oxygen on Sc(0001)
functional: BEEF-vdW (Quantum ESPRESSO)
O adsorption energy at 1/4 ML coverage: -6.30 eV
Φ(1/4 ML) − Φ(clean): 0.18 eV

O* on Ni(111)
functional: BEEF-vdW (VASP)
O adsorption energy at 1/4 ML coverage: -2.18 eV
differential adsorption energy of oxygen on going from 1/4 to 1/2 monolayer: -1.14 eV
Φ(1/4 ML) − Φ(clean): 0.85 eV

O-covered Ni monolayer on Ni/Co(0001) under a strain of +1.5%
functional: PET-MAD (a learned potential)
O adsorption energy at 1/4 ML coverage: -3.60 eV
differential adsorption energy of oxygen on going from 1/4 to 1/2 monolayer: -2.62 eV
differential adsorption energy of oxygen on going from 1/2 to 1 monolayer: -0.855 eV
vertical vibrational frequency of oxygen at a coverage of 1/4 monolayer: 542 cm⁻¹

O adsorbed on monolayer Re on Ir/Pd(111) under -4.9% strain
functional: the mean of r2SCAN and BEEF-vdW
O adsorption energy at 1/4 ML coverage: -3.07 eV
differential adsorption energy of oxygen on going from 1/4 to 1/2 monolayer: -2.99 eV
differential adsorption energy of oxygen on going from 1/2 to 1 monolayer: -2.71 eV
Φ(1/4 ML) − Φ(clean): 0.06 eV
vertical vibrational frequency of oxygen at a coverage of 1/4 monolayer: 569 cm⁻¹
E(swapped) − E(unswapped) for the top two layers under oxygen: 0.62 eV atom⁻¹

oxygen adsorbed on +1.7%-strained Nb(110) with a subsurface Cu layer
functional: PET-MAD (a learned potential)
O adsorption energy at 1/4 ML coverage: -6.73 eV
differential adsorption energy of oxygen on going from 1/4 to 1/2 monolayer: -5.76 eV
differential adsorption energy of oxygen on going from 1/2 to 1 monolayer: -5.16 eV
vertical vibrational frequency of oxygen at a coverage of 1/4 monolayer: 474 cm⁻¹

O/Zn(1 ML)/Ag(111)
functional: PET-MAD (a learned potential)
O adsorption energy at 1/4 ML coverage: -3.77 eV
differential adsorption energy of oxygen on going from 1/4 to 1/2 monolayer: -3.74 eV
differential adsorption energy of oxygen on going from 1/2 to 1 monolayer: -2.01 eV
vertical vibrational frequency of oxygen at a coverage of 1/4 monolayer: 246 cm⁻¹

O adsorbed on monolayer Zn on Ir/Ru(0001) under +6% strain
functional: PET-MAD (a learned potential)
O adsorption energy at 1/4 ML coverage: -3.76 eV
differential adsorption energy of oxygen on going from 1/4 to 1/2 monolayer: -3.30 eV
differential adsorption energy of oxygen on going from 1/2 to 1 monolayer: -1.36 eV
vertical vibrational frequency of oxygen at a coverage of 1/4 monolayer: 413 cm⁻¹

O/Cu(1 ML)/Rh(111)
functional: PET-MAD (a learned potential)
O adsorption energy at 1/4 ML coverage: -2.91 eV
differential adsorption energy of oxygen on going from 1/4 to 1/2 monolayer: -1.88 eV
differential adsorption energy of oxygen on going from 1/2 to 1 monolayer: -0.32 eV
vertical vibrational frequency of oxygen at a coverage of 1/4 monolayer: 400 cm⁻¹

O* on Hf(0001)
functional: r2SCAN (VASP)
O adsorption energy at 1/4 ML coverage: -6.52 eV
Φ(1/4 ML) − Φ(clean): -0.18 eV

O adsorbed on monolayer Pt on Os/Ir(111) under +6% strain
functional: PET-MAD (a learned potential)
O adsorption energy at 1/4 ML coverage: -1.99 eV
differential adsorption energy of oxygen on going from 1/4 to 1/2 monolayer: -1.49 eV
differential adsorption energy of oxygen on going from 1/2 to 1 monolayer: -0.441 eV
vertical vibrational frequency of oxygen at a coverage of 1/4 monolayer: 365 cm⁻¹

oxygen on a monolayer of Al on Ag on Al(111) at -0.5% strain
functional: the mean of r2SCAN and BEEF-vdW
O adsorption energy at 1/4 ML coverage: -4.41 eV
differential adsorption energy of oxygen on going from 1/4 to 1/2 monolayer: -4.79 eV
differential adsorption energy of oxygen on going from 1/2 to 1 monolayer: -5.29 eV
Φ(1/4 ML) − Φ(clean): 0.01 eV
vertical vibrational frequency of oxygen at a coverage of 1/4 monolayer: 396 cm⁻¹
E(swapped) − E(unswapped) for the top two layers under oxygen: 2.2 eV atom⁻¹

oxygen on a monolayer of Al on Rh on Al(111) at -4.5% strain
functional: r2SCAN (our DFT code, four layers)
O adsorption energy at 1/4 ML coverage: -4.52 eV
differential adsorption energy of oxygen on going from 1/4 to 1/2 monolayer: -4.51 eV

oxygen on a monolayer of Mo on Ta on Mo(110) at +4% strain
functional: PET-MAD (a learned potential)
O adsorption energy at 1/4 ML coverage: -5.22 eV
differential adsorption energy of oxygen on going from 1/4 to 1/2 monolayer: -4.87 eV
differential adsorption energy of oxygen on going from 1/2 to 1 monolayer: -4.30 eV
vertical vibrational frequency of oxygen at a coverage of 1/4 monolayer: 437 cm⁻¹

oxygen on a monolayer of Pb on Pb on Y(0001) at +5.5% strain
functional: PET-MAD (a learned potential, free layers: 4, layers: 7)
O adsorption energy at 1/4 ML coverage: -2.57 eV
differential adsorption energy of oxygen on going from 1/4 to 1/2 monolayer: -2.04 eV
differential adsorption energy of oxygen on going from 1/2 to 1 monolayer: -2.32 eV
vertical vibrational frequency of oxygen at a coverage of 1/4 monolayer: 205 cm⁻¹

oxygen on Mg(0001) at -1.3% strain
functional: PET-MAD (a learned potential)
O adsorption energy at 1/4 ML coverage: -5.53 eV
differential adsorption energy of oxygen on going from 1/4 to 1/2 monolayer: -5.77 eV
differential adsorption energy of oxygen on going from 1/2 to 1 monolayer: -5.71 eV
vertical vibrational frequency of oxygen at a coverage of 1/4 monolayer: 267 cm⁻¹

O adsorbed on monolayer Rh on Pd/Ir(111) under +8% strain
functional: BEEF-vdW (Quantum ESPRESSO)
O adsorption energy at 1/4 ML coverage: -2.51 eV
differential adsorption energy of oxygen on going from 1/4 to 1/2 monolayer: -1.79 eV
Φ(1/4 ML) − Φ(clean): 0.087 eV
vertical vibrational frequency of oxygen at a coverage of 1/4 monolayer: 314 cm⁻¹

oxygen on a monolayer of Pt on Ir on Ag(111) at +2% strain
functional: PET-MAD (a learned potential)
O adsorption energy at 1/4 ML coverage: -2.75 eV
differential adsorption energy of oxygen on going from 1/4 to 1/2 monolayer: -2.19 eV
differential adsorption energy of oxygen on going from 1/2 to 1 monolayer: -1.47 eV
vertical vibrational frequency of oxygen at a coverage of 1/4 monolayer: 374 cm⁻¹

oxygen adsorbed on -1.3%-strained Re(0001) with a subsurface Ru layer
functional: PET-MAD (a learned potential)
O adsorption energy at 1/4 ML coverage: -4.32 eV
differential adsorption energy of oxygen on going from 1/4 to 1/2 monolayer: -4.37 eV
differential adsorption energy of oxygen on going from 1/2 to 1 monolayer: -3.78 eV
vertical vibrational frequency of oxygen at a coverage of 1/4 monolayer: 526 cm⁻¹

oxygen on Ti(0001) at +1% strain
functional: r2SCAN (our DFT code, free layers: 2, k points: 12, layers: 4)
O adsorption energy at 1/4 ML coverage: -6.41 eV
Φ(1/4 ML) − Φ(clean): -0.28 eV

oxygen adsorbed on +0.8%-strained Mg(0001) with a subsurface Cd layer
functional: PET-MAD (a learned potential)
O adsorption energy at 1/4 ML coverage: -5.42 eV
differential adsorption energy of oxygen on going from 1/4 to 1/2 monolayer: -5.66 eV
differential adsorption energy of oxygen on going from 1/2 to 1 monolayer: -5.93 eV
vertical vibrational frequency of oxygen at a coverage of 1/4 monolayer: 151 cm⁻¹

O* on Ir(111)
functional: BEEF-vdW (VASP, free layers: 2, layers: 4)
O adsorption energy at 1/4 ML coverage: -1.50 eV
vertical vibrational frequency of oxygen at a coverage of 1/4 monolayer: 464 cm⁻¹

O adsorbed on monolayer V on Ir/Os(0001) under -4% strain
functional: PET-MAD (a learned potential)
O adsorption energy at 1/4 ML coverage: -6.29 eV
differential adsorption energy of oxygen on going from 1/4 to 1/2 monolayer: -6.09 eV
differential adsorption energy of oxygen on going from 1/2 to 1 monolayer: -4.96 eV
vertical vibrational frequency of oxygen at a coverage of 1/4 monolayer: 541 cm⁻¹

O* on strained V(110) (ε = -4.95%)
functional: the mean of r2SCAN and BEEF-vdW
O adsorption energy at 1/4 ML coverage: -4.92 eV
differential adsorption energy of oxygen on going from 1/4 to 1/2 monolayer: -4.01 eV
differential adsorption energy of oxygen on going from 1/2 to 1 monolayer: -2.86 eV
E(swapped) − E(unswapped) for the top two layers under oxygen: 0.00 eV atom⁻¹

O adsorbed on monolayer Ir on W/Ru(0001) under +2.5% strain
functional: PET-MAD (a learned potential)
O adsorption energy at 1/4 ML coverage: -2.26 eV
differential adsorption energy of oxygen on going from 1/4 to 1/2 monolayer: -1.82 eV
differential adsorption energy of oxygen on going from 1/2 to 1 monolayer: -0.767 eV
vertical vibrational frequency of oxygen at a coverage of 1/4 monolayer: 467 cm⁻¹

O adlayer on a monolayer Ru film on Ir(111) under an imposed strain of +8%
functional: PET-MAD (a learned potential)
O adsorption energy at 1/4 ML coverage: -4.41 eV
differential adsorption energy of oxygen on going from 1/4 to 1/2 monolayer: -3.73 eV
differential adsorption energy of oxygen on going from 1/2 to 1 monolayer: -2.84 eV
vertical vibrational frequency of oxygen at a coverage of 1/4 monolayer: 400 cm⁻¹

oxygen on Ru(0001) at +2.5% strain
functional: PET-MAD (a learned potential)
O adsorption energy at 1/4 ML coverage: -3.86 eV
differential adsorption energy of oxygen on going from 1/4 to 1/2 monolayer: -3.47 eV
differential adsorption energy of oxygen on going from 1/2 to 1 monolayer: -2.59 eV
vertical vibrational frequency of oxygen at a coverage of 1/4 monolayer: 497 cm⁻¹

oxygen on a monolayer of Co on Pt(111)
functional: PET-MAD (a learned potential)
O adsorption energy at 1/4 ML coverage: -4.89 eV
differential adsorption energy of oxygen on going from 1/4 to 1/2 monolayer: -4.57 eV
differential adsorption energy of oxygen on going from 1/2 to 1 monolayer: -4.16 eV
vertical vibrational frequency of oxygen at a coverage of 1/4 monolayer: 403 cm⁻¹

O* on strained Zn(0001) (ε = +6%)
functional: PET-MAD (a learned potential)
O adsorption energy at 1/4 ML coverage: -3.14 eV
differential adsorption energy of oxygen on going from 1/4 to 1/2 monolayer: -2.92 eV
differential adsorption energy of oxygen on going from 1/2 to 1 monolayer: -0.412 eV
vertical vibrational frequency of oxygen at a coverage of 1/4 monolayer: 343 cm⁻¹

O adsorbed on monolayer Al on V/Ag(111) under -4.9% strain
functional: PET-MAD (a learned potential)
O adsorption energy at 1/4 ML coverage: -5.29 eV
differential adsorption energy of oxygen on going from 1/4 to 1/2 monolayer: -5.30 eV
differential adsorption energy of oxygen on going from 1/2 to 1 monolayer: -5.93 eV
vertical vibrational frequency of oxygen at a coverage of 1/4 monolayer: 385 cm⁻¹

O* on -0.6%-strained Al/Al/V(110)
functional: PET-MAD (a learned potential)
O adsorption energy at 1/4 ML coverage: -5.46 eV
differential adsorption energy of oxygen on going from 1/4 to 1/2 monolayer: -5.17 eV
differential adsorption energy of oxygen on going from 1/2 to 1 monolayer: -5.55 eV
vertical vibrational frequency of oxygen at a coverage of 1/4 monolayer: 464 cm⁻¹

oxygen on Cu(111) at +5% strain
functional: the mean of r2SCAN and BEEF-vdW
O adsorption energy at 1/4 ML coverage: -1.78 eV
differential adsorption energy of oxygen on going from 1/4 to 1/2 monolayer: -0.657 eV
differential adsorption energy of oxygen on going from 1/2 to 1 monolayer: 0.755 eV
Φ(1/4 ML) − Φ(clean): 1 eV
E(swapped) − E(unswapped) for the top two layers under oxygen: 0.00 eV atom⁻¹

oxygen on a monolayer of Rh on Au(111)
functional: the mean of r2SCAN and BEEF-vdW
O adsorption energy at 1/4 ML coverage: -2.95 eV
differential adsorption energy of oxygen on going from 1/4 to 1/2 monolayer: -2.30 eV
differential adsorption energy of oxygen on going from 1/2 to 1 monolayer: -1.99 eV
Φ(1/4 ML) − Φ(clean): 0.07 eV
vertical vibrational frequency of oxygen at a coverage of 1/4 monolayer: 299 cm⁻¹
E(swapped) − E(unswapped) for the top two layers under oxygen: 0.81 eV atom⁻¹